Computed values

Task: estimate the B3LYP-D4/C-PCM result for the third stable intermediate on the aqueous HF pathway for Si-N bond breaking in SiF3-NHSiH3 as a cluster model of silicon nitride (2 further explicit waters, etchant at 1 mol/L, associative path; at this point: adduct).
Answer: silicon–nitrogen separation along the bond to the leaving group 1.961 angstrom, length of the new Si-O bond 1.884 angstrom and angle subtended at the central atom by the added group and the leaving group 86 °

Task: estimate the ωB97X-D3(BJ) result for the transition state of the gas-phase ligand exchange Hf(N(CH3)2)4 + SiH2Cl2 → Hf(N(CH3)2)3Cl + SiH2ClN(CH3)2 (step 2 of 2 on the singlet surface).
Answer: r_Si–N (bond formed during the reaction) 1.89 angstrom and Si-N MBO (bond formed on reaction) 0.75

Q: What does B3LYP-D4/C-PCM give for TS-2 of aqueous HF2⁻ attack, with NH4⁺, cleaving the Si–N bond in Si(CH3)(NH2)2-NHSiH3, a SiCN cluster model (3 further explicit waters, etchant at 1 mol/L, its parts already together, associative path; at this point: H transfer)?
A: The silicon–nitrogen separation along the bond to the leaving group is 1.732 angstrom and the abs(ν_imag) is 1038 cm⁻¹.

Q: What does B3LYP-D4/C-PCM give for the first intermediate in the aqueous cleavage of the Si-N bond of SiF2-NH in the ring SiF2NH(SiH2NH)3 (a cluster model of silicon nitride) by HF with H3O⁺ (3 further explicit waters, etchant at 1 mol/L, its parts already together, associative path; at this point: adduct)?
A: The silicon–nitrogen separation along the bond to the leaving group is 1.755 angstrom.

Task: estimate the B3LYP-D4/C-PCM result for the second transition state in the aqueous cleavage of the Si-N bond of Si(CH3)3-NHSiH3 (a cluster model of SiCN) by F⁻ with NH4⁺ (3 further explicit waters, etchant at 1 mol/L, its parts already together, associative path; at this point: Si-N breaks).
Answer: silicon–nitrogen separation along the bond to the leaving group 2.881 angstrom and abs(ν_imag) 66 cm⁻¹

Q: What does B3LYP-D4/C-PCM give for the second transition state in the aqueous cleavage of the Si-N bond of SiF2-NH in the ring SiF2NH(SiH2NH)3 (a cluster model of silicon nitride) by HF2⁻ (3 further explicit waters, etchant at 1 mol/L, associative path; at this point: 2 H transfers)?
A: The silicon–nitrogen separation along the bond to the leaving group is 1.717 angstrom and the abs(ν_imag) is 993 cm⁻¹.

Q: What does B3LYP-D4/C-PCM give for the first intermediate in the aqueous cleavage of the Si-N bond of Si(SiH3)2(NH2)-NHSiH3 (a cluster model of silicon-rich nitride) by HF2⁻ (3 further explicit waters, etchant at 1 mol/L, associative path; at this point: adduct)?
A: The silicon–nitrogen separation along the bond to the leaving group is 1.750 angstrom, the length of the new Si-F bond is 1.762 angstrom and the angle subtended at the central atom by the added group and the leaving group is 91 °.

Q: What does ωB97X-D3(BJ) give for the transition state of the gas-phase ligand exchange Sc(N(CH3)2)3 + Si2H6 → ScH(N(CH3)2)2 + CH3N(CH3)SiH2SiH3 (on the singlet potential energy surface)?
A: The forming Si–N bond length is 2.30 angstrom and the Mayer bond order of the forming Si-N bond is 0.35.